Computed values

Q: What does PET-MAD-S 1.6 (machine-learned potential) give for K2TlAgH4 (Imm2)?
A: The K_0 is 23 GPa.

Q: What does DFT-PBEsol give for Lu4Al3GaC4 (Cm)?
A: The K_0 is 114 GPa.

Task: estimate the DFT-PBEsol result for Cu3SnSb (P21/m).
Answer: K_0 101 GPa

Task: estimate the PET-OMat-S (machine-learned potential) result for MgSc2Co (P4/mmm).
Answer: K_0 62 GPa

Q: What does DFT-PBEsol give for TaNb2Mo2Si10 (Fmmm)?
A: The K_0 is 198 GPa.

Task: estimate the PET-MAD-S 1.6 (machine-learned potential) result for TaW5 (C2/m).
Answer: K_0 218 GPa

Task: estimate the PET-OMat-S (machine-learned potential) result for Ca3Mn2CoRu3P6 (F222).
Answer: K_0 84 GPa

Task: estimate the DFT-PBEsol result for Ca6HfS8 (Fm-3m).
Answer: K_0 55 GPa

Task: estimate the DFT-PBEsol result for Pt3AuZn4 (P4/mmm).
Answer: K_0 182 GPa

Task: estimate the PET-OMat-S (machine-learned potential) result for MgY2Sc (P4mm).
Answer: K_0 39 GPa

Task: estimate the DFT-PBEsol result for ScRh4Ga3 (R-3m).
Answer: K_0 198 GPa

Q: What does PET-OMat-S (machine-learned potential) give for La8GeSe4S3 (R-3m)?
A: The K_0 is 68 GPa.